{"compound": "Ta2Co6B", "space_group": "Fm-3m", "system": "N substituting for B, 1 in 4", "method": "TM", "remark": "doubtful: it includes the strain energy of another functional's geometry", "energy of substitution [eV]": 0.96}
{"compound": "Cd4HgS3Te2", "space_group": "Cm", "system": "P atom occupying a Te lattice site (P(Te)) (site 1 of 2), 1 out of 6", "method": "vdW-DF", "remark": "doubtful: it includes the strain energy of another functional's geometry", "energy of substitution [eV]": 1.08}
{"compound": "FeAl3", "space_group": "P42/mnm", "system": "Os substituting for Fe, 1 in 8", "method": "hybrid DFT (HSE06)", "energy of substitution [eV]": -1.85}
{"compound": "Cs2PdF4", "space_group": "P4/mmm", "system": "Ba atom occupying a Cs lattice site (Ba(Cs)), 1 out of 8", "method": "vdW-DF2", "remark": "doubtful: it includes the strain energy of another functional's geometry", "energy of substitution [eV]": -2.62}
{"compound": "In5AlN5As", "space_group": "P1", "system": "Cd atom occupying an In lattice site (Cd(In)) (site 3 of 5), 1 out of 10", "method": "SG4", "remark": "doubtful: it includes the strain energy of another functional's geometry", "energy of substitution [eV]": 0.77}
{"compound": "Mn5Si3-type Y5Si3", "system": "Cd atom occupying a Si lattice site (Cd(Si)), 1 out of 18", "method": "vdW-DF-cx", "remark": "doubtful: it includes the strain energy of another functional's geometry", "energy of substitution [eV]": 1.89}
{"compound": "Ca3Mg2Ag", "space_group": "P4/mmm", "system": "Mn substituting for Mg, 1 in 8", "method": "r2SCAN+rVV10", "energy of substitution [eV]": 0.76}
{"compound": "tilasite (CaMgAsO4F)", "system": "Ge atom occupying an As lattice site (Ge(As)), 1 out of 4", "method": "PET-OMat-S (machine-learned potential)", "energy of substitution [eV]": 0.99}
{"compound": "In2Ga2P3As", "space_group": "Pm", "system": "Ge atom occupying an In lattice site (Ge(In)) (site 1 of 4), 1 out of 8", "method": "hybrid DFT (HSE06)", "remark": "doubtful: it includes the strain energy of another functional's geometry", "energy of substitution [eV]": 1.52}
{"compound": "SbAs3Te6", "space_group": "P21/m", "system": "Pb atom occupying an As lattice site (Pb(As)) (site 1 of 3), 1 out of 12", "method": "HSE06+D3(BJ)", "remark": "doubtful: it includes the strain energy of another functional's geometry", "energy of substitution [eV]": -0.15}
{"compound": "TaSn3S8", "space_group": "P-3m1", "system": "Se atom occupying a S lattice site (Se(S)) (site 4 of 4), 1 out of 24", "method": "HSE06+D3(BJ)", "energy of substitution [eV]": 0.38}
{"compound": "WAs2", "space_group": "C2/m", "system": "Au substituting for W, 1 in 12", "method": "DFT (r2SCAN)", "energy of substitution [eV]": 1.90}
{"compound": "Cd3Zn4Se7", "space_group": "R3", "system": "Cu atom occupying a Cd lattice site (Cu(Cd)), 1 out of 6", "method": "DFT (r2SCAN)", "energy of substitution [eV]": 1.69}
{"compound": "MoSi7C8", "space_group": "I-4m2", "system": "B substituting for Si (site 1 of 2), 1 in 14", "method": "hybrid DFT (HSE06)", "remark": "doubtful: it includes the strain energy of another functional's geometry", "energy of substitution [eV]": 1.37}
{"compound": "Nb4Mo5", "space_group": "I4/mmm", "system": "Zr atom occupying a Nb lattice site (Zr(Nb)), 1 out of 12", "method": "hybrid DFT (HSE06)", "energy of substitution [eV]": 0.62}
{"compound": "PbZn3S4", "space_group": "P-43m", "system": "B substituting for Zn, 1 in 12", "method": "hybrid DFT (HSE06)", "remark": "doubtful: it includes the strain energy of another functional's geometry", "energy of substitution [eV]": 3.50}
{"compound": "Ag2Sn3Se8", "space_group": "C2/m", "system": "Al atom occupying a Sn lattice site (Al(Sn)) (site 2 of 2), 1 out of 6", "method": "hybrid DFT (HSE06)", "energy of substitution [eV]": -0.72}
{"compound": "LaScGa2", "space_group": "P4/mmm", "system": "Hf atom occupying a La lattice site (Hf(La)), 1 out of 8", "method": "r2SCAN+SOC", "energy of substitution [eV]": 1.55}
{"compound": "Mg6SiO8", "space_group": "Fm-3m", "system": "Sb atom occupying a Mg lattice site (Sb(Mg)), 1 out of 12", "method": "SevenNet-0 (machine-learned potential)", "energy of substitution [eV]": 7.40}
{"compound": "Cu3Au-type Ni3Sn", "system": "W atom occupying a Sn lattice site (W(Sn)), 1 out of 8", "method": "DFT-PBEsol", "remark": "doubtful", "energy of substitution [eV]": 0.18}
{"compound": "Cr3Si (trichromium silicide)", "space_group": "Pm-3n", "system": "Mn atom occupying a Si lattice site (Mn(Si)), 1 out of 8", "method": "DFT-PBEsol", "energy of substitution [eV]": 2.05}
{"compound": "Bi4V2O11", "space_group": "P-1", "system": "Mo atom occupying a vanadium lattice site (Mo(V)), 1 out of 4", "method": "DFT (r2SCAN)", "energy of substitution [eV]": 2.38}
{"compound": "CaMg5Ga2", "space_group": "Immm", "system": "Ge atom occupying a Ga lattice site (Ge(Ga)), 1 out of 6", "method": "AM05", "remark": "doubtful: it includes the strain energy of another functional's geometry", "energy of substitution [eV]": -0.29}
{"compound": "ZrSbSe", "space_group": "C2/m", "system": "Mo atom occupying a Sb lattice site (Mo(Sb)), 1 out of 10", "method": "r2SCAN+SOC", "remark": "doubtful: it includes the strain energy of another functional's geometry", "energy of substitution [eV]": 3.22}
{"compound": "δ-lithium aluminate", "system": "Hg atom occupying an Al lattice site (Hg(Al)), 1 out of 10", "method": "DFT-PBEsol", "energy of substitution [eV]": 9.86}
{"compound": "Mg2Au9Zn", "space_group": "P4/mmm", "system": "Ga atom occupying an Au lattice site (Ga(Au)) (site 1 of 4), 1 out of 18", "method": "DFT-PBEsol", "remark": "doubtful", "energy of substitution [eV]": -0.06}
{"compound": "1T-PtS2", "space_group": "P-3m1", "system": "Sc substituting for Pt, 1 in 9", "method": "SevenNet-l3i5 (machine-learned potential)", "remark": "doubtful: it includes the strain energy of another functional's geometry", "energy of substitution [eV]": -2.81}
{"compound": "VPd9Al2", "space_group": "P4/mmm", "system": "In atom occupying a Pd lattice site (In(Pd)) (site 1 of 4), 1 out of 36", "method": "DFT (r2SCAN)", "energy of substitution [eV]": -1.02}
{"compound": "Zr5Ir3", "space_group": "P63/mcm", "system": "Hf atom occupying a Zr lattice site (Hf(Zr)) (8-fold site), 1 out of 20", "method": "PET-MAD-S 1.6 (machine-learned potential)", "energy of substitution [eV]": -0.09}
{"compound": "La2Ni4GeP3", "space_group": "P-4m2", "system": "Sb atom occupying a Ge lattice site (Sb(Ge)), 1 out of 4", "method": "MACE-MPA-0 (machine-learned potential)", "energy of substitution [eV]": 0.78}
{"compound": "Y2Cu2Te", "space_group": "P-6m2", "system": "Ni atom occupying a Cu lattice site (Ni(Cu)) (site 2 of 2), 1 out of 12", "method": "rVV10", "remark": "doubtful: it includes the strain energy of another functional's geometry", "energy of substitution [eV]": -0.34}
{"compound": "Ga5AlPSb5", "space_group": "P1", "system": "Sn substituting for Sb (site 5 of 5), 1 in 10", "method": "r2SCAN+SOC", "remark": "doubtful: it includes the strain energy of another functional's geometry", "energy of substitution [eV]": 1.03}